According to PBE, Cu2LaGe2 (#139) has a density of states N(E) averaged over approximately E_F ± 0.2 eV of 0.280 states/eV per atom.